Computed values

DFT-r2SCAN predicts that orthorhombic AuCa₃ in #63 has an interband ε2 at 0.5 eV of 55, an interband ε2 at 0.75 eV of 39, an interband ε2 at 1 eV of 30, an interband ε2 at 1.25 eV of 16, an interband ε2 at 1.5 eV of 8.5 and an interband ε2 at 2 eV of 7.2.